Within MACE-MPA-0 (machine-learned potential), In2Si3O9 (P63/mcm) is found to have a formation energy of -2.45 eV/atom.

Within PET-OMat-S+D3(BJ) (machine-learned potential), trigonal In₄TeSe₂S (P3m1, #156) is found to have a formation energy of -0.44 eV/atom.

rhombohedral GeBi₂Te₄ (R3̄m, #166) was studied in LDA, where its formation energy equals -0.02 eV/atom. Measurements on it find a formation enthalpy of -149.8 kJ/mol (298 K, EMF).

Within PBE, Zr2Fe3Al (P63/mmc) is found to have a formation energy of -0.39 eV/atom.

rhombohedral Pb₇S₄Se₃ (R3̄m, #166) was studied in SevenNet-0 (machine-learned potential), where its formation energy equals -0.55 eV/atom.

Within PW91, tetragonal Lu₂CoGa₈ (P4/mmm, #123) is found to have a formation energy of -0.45 eV/atom.

tetragonal Pb₃Sn₂ZnSe₆ (P4mm, #99) was studied in PBEsol, where its formation energy equals -0.44 eV/atom.

tetragonal Sc₃Y₂N₅ (I4/mmm, #139) was studied in PBEsol, where its formation energy equals -1.94 eV/atom.

Pd2AuNiGe2 (P-6m2) was studied in r2SCAN (remark: doubtful: it includes the strain energy of another functional's geometry), where its formation energy equals -0.09 eV/atom.

monoclinic La₄AgAlSn₂ (C2/m, #12) was studied in revPBE, where its formation energy equals -0.49 eV/atom.

Within optB88-vdW, trigonal TiSiC₂ (P3m1, #156) (remark: doubtful: it includes the strain energy of another functional's geometry) is found to have a formation energy of -0.25 eV/atom.

Within PBEsol, tetragonal Pb₂TiSnO₆ (P4/mmm, #123) is found to have a formation energy of -1.88 eV/atom.

Within PBE, monoclinic AuGa₂AlP₄ (Pm, #6) is found to have a formation energy of -0.25 eV/atom.

Within LDA, orthorhombic Cs₂Ba₂Cl₅Br (Cmmm, #65) (remark: doubtful: it includes the strain energy of another functional's geometry) is found to have a formation energy of -2.54 eV/atom.

Within PBEsol, eitelite Na₂MgC₂O₆ is found to have a formation energy of -1.96 eV/atom.

Within r2SCAN, tetragonal Ba₂PbSnO₆ (P4/mmm, #123) (remark: doubtful: it includes the strain energy of another functional's geometry) is found to have a formation energy of -2.21 eV/atom.